First-principles data

Q: What does r2SCAN+rVV10 give for ordered GeSe$_{0.5}$S$_{0.5}$ (Pmc2$_{1}$, no. 26) (temperature: 300)?
A: The r2SCAN Boltzmann-transport lattice thermal conductivity κ$_{l}$ along the best-conducting direction at 300 K is 8.91 W/(m·K), the κ$_{L}$ (avg., isotopically pure, 300 K, r2SCAN-BTE) is 4.77 W/(m·K), the 4ph scattering rate Γ$_{4ph}$ normalised by the total rate for heat-carrying modes at 300 K (BTE with r2SCAN force constants) is 9.9 %, the r2SCAN BTE mean free path Λ$_{50}$ at 50% thermal conductivity accumulation at 300 K is 27.9 nm, the lattice thermal conductivity κ$_{a}$ at 300 K from r2SCAN BTE calculations is 8.91 W/(m·K) and the BTE-calculated b-direction phonon thermal conductivity κ$_{ph}$ at 300 K in r2SCAN is 3.22 W/(m·K).

Task: estimate the strained cells' stresses (r2SCAN+rVV10) result for Cu2TiSe3 (Pmmn) (temperature: 600, bands: hse06, carriers: holes, doping: 19).
Answer: longitudinal elastic modulus (AMSET input) 53 GPa

Task: estimate the the Boltzmann equation for a metal (r2SCAN, scaled by Ziman's formula, with PBEsol's spin-orbit correction) result for ZrPd$_{2}$Pt (Cmcm, no. 63) (spin-orbit: if heavy).
Answer: ρ$_{ph}$(77 K) from Ziman's formula (r2SCAN, with any SOC correction) 2.87 μΩ·cm

Q: What does r2SCAN give for ScHf$_{4}$C$_{5}$ (I4/m, no. 87)?
A: The mass per unit volume is 10.87 g/cm3, the E$_{compound}$ − E$_{competing}$ phases is 32 meV atom⁻¹, the crystal binding energy relative to isolated atoms is 7.75 eV/atom and the DOS at the Fermi level is 0.25 per eV per atom.

Q: What does r2SCAN give for Li2Nb4O11 (R3c) (gap: HSE06, wavelength: 589, thickness: 500)?
A: The calculated Kane parameter E$_{p}$ for the transition across the lowest direct bandgap is 0.16 eV.

Task: estimate the r2SCAN result for LiAlB$_{4}$ (P6/mmm, no. 191).
Answer: modulus of rigidity (G) 113 GPa and modulus of elasticity in tension 265 GPa

Q: What does r2SCANh give for CsLu(O$_{2}$)$_{2}$ (I4$_{1}$/a, no. 88)?
A: The mean atomic volume is 18.2 Å3/atom.

Task: estimate the HSE06 result for MoSe2 (P63mc).
Answer: calculated bandgap 1.40 eV
As measured, MoSe2 (2H, P63/mmc) has a band gap of 1.1 eV (bulk, indirect).

Task: estimate the HSE06 result for KAuO$_{2}$ (Cmce, no. 64).
Answer: calculated lowest direct bandgap 3.42 eV

Task: estimate the HSEsol result for Ba$_{5}$Hf$_{4}$S$_{13}$ (I4/mmm, no. 139).
Answer: calculated bandgap 1.26 eV

Q: What does derived from AMSET without the carriers' screening of phonons (r2SCAN's bands fitted to HSE06's, with spin-orbit coupling), and from the phonons' Boltzmann equation (r2SCAN) give for NaCdSb (Pnma) (temperature: 300)?
A: The ZT_max (p-type, T = 900 K, κ$_{ph}$ scaled from 300 K) is 1.34.

Q: What does r2SCAN+rVV10 give for BeHfSe$_{2}$ (P6$_{3}$mc, no. 186) (temperature: 300)?
A: The r2SCAN Boltzmann-transport lattice thermal conductivity κ$_{l}$ along the best-conducting direction at 300 K is 26.37 W/(m·K), the κ$_{L}$ (avg., isotopically pure, 300 K, r2SCAN-BTE) is 24.42 W/(m·K), the 4ph scattering rate Γ$_{4ph}$ normalised by the total rate for heat-carrying modes at 300 K (BTE with r2SCAN force constants) is 4.1 %, the r2SCAN BTE mean free path Λ$_{50}$ at 50% thermal conductivity accumulation at 300 K is 136.9 nm, the lattice thermal conductivity κ$_{a}$ at 300 K from r2SCAN BTE calculations is 26.37 W/(m·K) and the BTE-calculated b-direction phonon thermal conductivity κ$_{ph}$ at 300 K in r2SCAN is 26.37 W/(m·K).

Q: What does r2SCAN give for HfZnAl$_{2}$ (P4/mmm, no. 123)?
A: The magnetic moment per atom is 0.00 Bohr magnetons per atom.

Task: estimate the r2SCAN result for Li$_{2}$Be$_{2}$AsP (P4/nmm, no. 129).
Answer: magnetic moment per atom 0.00 Bohr magnetons per atom

Task: estimate the r2SCAN result for La4In2O9 (P21/c).
Answer: modulus of rigidity (G) 39 GPa and modulus of elasticity in tension 104 GPa

Q: What does r2SCAN give for the (001) surface of NaPb2LaSnSe5 (Cm)?
A: The γ$_{surf}$ is 0.29 J/m2.